Computed values

Q: What does HISS give for the (001) facet of molybdenum disilicide (space group Pnma, orthorhombic) (16.7 Å film)?
A: The density of states within about 0.2 eV of the Fermi level is 0.095 states/eV per atom.

Task: estimate the r2SCAN+SOC result for V5Ga3 (space group I-4m2).
Answer: density of states within about 0.2 eV of the Fermi level 0.575 states/eV per atom

Task: estimate the r2SCAN+SOC result for the (110) facet of In5 S7 (space group C2/m, monoclinic) (3.6 Å film).
Answer: density of states within about 0.2 eV of the Fermi level 0.403 states/eV per atom

Task: estimate the MS-B86bl result for the (101) facet of Au3 Ca2 Sr1 (space group P4/mmm, tetragonal) (3.4 Å film).
Answer: density of states within about 0.2 eV of the Fermi level 0.660 states/eV per atom

Q: What does PBEsol give for the (010) facet of B2 Ca1 Rh2 (space group Fddd, orthorhombic) (6.9 Å film)?
A: The density of states within about 0.2 eV of the Fermi level is 0.405 states/eV per atom.

Task: estimate the HSE06 result for a (0001) thin film of Mo1 Ru2 (about 13 Å thick, with Co for the outermost Ru).
Answer: density of states within about 0.2 eV of the Fermi level 0.474 states/eV per atom, spin polarisation near the Fermi level -2.46 % and largest spin moment on one atom 1.950 μB

Q: What does LDA (VWN) give for Ag4 Hf1 Sc1 (space group P4/mmm, tetragonal)?
A: The density of states within about 0.2 eV of the Fermi level is 0.473 states/eV per atom.

Task: estimate the PBEsol result for Ta2Ti3C5 (space group Immm).
Answer: density of states within about 0.2 eV of the Fermi level 0.280 states/eV per atom

Task: estimate the PBEsol result for the (110) facet of Al1 Nb1 Ru2 (space group P4/mmm, tetragonal) (6.5 Å film).
Answer: density of states within about 0.2 eV of the Fermi level 0.784 states/eV per atom

Task: estimate the PBEsol result for a (001) thin film of Co1 Fe2 (about 12 Å thick ({110} on the underlying cubic axes), with Ru for the outermost Fe).
Answer: density of states within about 0.2 eV of the Fermi level 1.441 states/eV per atom, spin polarisation near the Fermi level -27.21 % and largest spin moment on one atom 2.403 μB

Q: What does r2SCAN+D3(BJ) give for tantalum diselenide (space group R-3m, rhombohedral)?
A: The density of states within about 0.2 eV of the Fermi level is 0.530 states/eV per atom and the mean Fermi velocity is 5.054 10⁵ m/s.

Task: estimate the PBEsol+SOC result for a (0001) thin film of Cu2 Sn3 (about 13 Å thick, with In for the outermost Sn) (remark: doubtful).
Answer: density of states within about 0.2 eV of the Fermi level 0.427 states/eV per atom

Task: estimate the LDA result for the (001) facet of As1 Mn1 Se1 (space group P21/c, monoclinic) (5.3 Å film).
Answer: density of states within about 0.2 eV of the Fermi level 0.668 states/eV per atom, spin polarisation near the Fermi level 5.02 % and largest spin moment on one atom 2.039 μB

Q: What does OFR2 give for AgZn4 (space group Immm)?
A: The density of states within about 0.2 eV of the Fermi level is 0.245 states/eV per atom.

Task: estimate the PBEsol result for a (110) thin film of C1 V2 (about 7 Å thick).
Answer: density of states within about 0.2 eV of the Fermi level 0.959 states/eV per atom

Task: estimate the HSE06 result for the (0001) facet of palladium (space group R-3m, rhombohedral) (6.8 Å film).
Answer: density of states within about 0.2 eV of the Fermi level 1.141 states/eV per atom

Q: What does WC give for the (10-10) facet of Co1 Pt5 (space group P-62m, hexagonal) (8.2 Å film)?
A: The density of states within about 0.2 eV of the Fermi level is 1.622 states/eV per atom, the spin polarisation near the Fermi level is -17.08 % and the largest spin moment on one atom is 2.082 μB.

Task: estimate the rev-vdW-DF2 result for the (100) facet of Rh1 W1 (space group Pmma, orthorhombic) (13.2 Å film).
Answer: density of states within about 0.2 eV of the Fermi level 0.748 states/eV per atom

Task: estimate the HSE06 result for the (110) facet of Ni8 Ru1 (space group I4/mmm, tetragonal) (10.5 Å film) (remark: doubtful: the cells may be in different spin or electronic states, so their differences needn't come from the stated change).
Answer: density of states within about 0.2 eV of the Fermi level 0.216 states/eV per atom and spin polarisation near the Fermi level 16.11 %

Q: What does LDA give for the (100) surface of TiWCu (space group P4/nmm) (7.8 Å film)?
A: The density of states within about 0.2 eV of the Fermi level is 0.996 states/eV per atom.

Q: What does HSE06 give for the (10-10) surface of Nb2IrAl3 (space group P63/mmc) (13.4 Å film)?
A: The density of states within about 0.2 eV of the Fermi level is 0.362 states/eV per atom.

Task: estimate the HSE06 result for Al2 Ga2 La1 Y1 (space group P-3m1, trigonal).
Answer: density of states within about 0.2 eV of the Fermi level 0.402 states/eV per atom

Q: What does HSE06 give for the (100) facet of Ca1 Pt2 Sc1 Ti1 (space group I-4m2, tetragonal) (13.1 Å film)?
A: The density of states within about 0.2 eV of the Fermi level is 0.626 states/eV per atom.

Task: estimate the PBEsol result for the (100) facet of C4 Ti3 W1 (space group I4/mmm, tetragonal) (6.4 Å film).
Answer: density of states within about 0.2 eV of the Fermi level 0.223 states/eV per atom

Q: What does HSE03 give for the (100) facet of C1 P1 Ru2 Y1 (space group Cmcm, orthorhombic) (7.5 Å film)?
A: The density of states within about 0.2 eV of the Fermi level is 0.567 states/eV per atom.

Task: estimate the PBEsol result for the (010) facet of Au5 Cu1 (space group Cmmm, orthorhombic) (12.2 Å film) (remark: doubtful).
Answer: density of states within about 0.2 eV of the Fermi level 0.270 states/eV per atom

Task: estimate the SG4 result for a (110) thin film of Cu4 Pd1 Zn5 (about 8 Å thick, with Mg for the outermost Zn) (remark: doubtful).
Answer: density of states within about 0.2 eV of the Fermi level 0.388 states/eV per atom

Q: What does r2SCAN+SOC give for the (10-10) facet of Rh3 Zn2 Zr1 (space group P-3m1, trigonal) (11.3 Å film)?
A: The density of states within about 0.2 eV of the Fermi level is 0.418 states/eV per atom.

Q: What does PBEsol give for a (101) thin film of Hf3 Pd1 Ru2 (about 12 Å thick ({310} on the underlying cubic axes), with Co for the outermost Ru)?
A: The density of states within about 0.2 eV of the Fermi level is 0.780 states/eV per atom, the spin polarisation near the Fermi level is 3.94 % and the largest spin moment on one atom is 0.159 μB.

Q: What does r²SCAN give for the (11-20) facet of Hf2 N4 Ti1 V1 (space group R-3m, rhombohedral) (4.6 Å film)?
A: The density of states within about 0.2 eV of the Fermi level is 0.604 states/eV per atom.

Q: What does PBEsol give for Pt5 Sc1 Zn4 (space group P4/mmm, tetragonal)?
A: The density of states within about 0.2 eV of the Fermi level is 0.321 states/eV per atom, the shear modulus (Hill average) is 73.59 GPa, the Young's modulus (Hill average) is 195.8 GPa, the elastic constant C11 is 304.8 GPa, the elastic constant C12 is 114.1 GPa and the elastic constant C13 is 163.6 GPa.

Task: estimate the LDA result for the (100) facet of Ba4 Ga1 O1 (space group Pmn21, orthorhombic) (10.6 Å film).
Answer: density of states within about 0.2 eV of the Fermi level 0.717 states/eV per atom